First-principles data

| Formula | Case | Method | Remark | Result |
|---|---|---|---|---|
| interstitial H impurity in the subsurface of Ir(211) (stepped) | weakest-bound H at 15.1 atoms/nm² (11/cell), most stable subsurface site at depth ≤ 2.15 Å, others still adsorbed | rev-vdW-DF2 | this method missed its lab check on pure metals | energy relative to the H adatom 1.33 eV |
| HCl on Cl-precovered (8.2 Cl/nm²) Ru/Si-terminated CsCl-type RuSi(110) | A = 0.97 nm² | RPBE//rev-vdW-DF2 | the same calculation in rev-vdW-DF2 missed its lab check on clean surfaces; the surface itself rearranges; the layer has a lower arrangement that the search missed; the search may have missed a lower arrangement of the layer | Ead (negative = bound) -0.01 eV |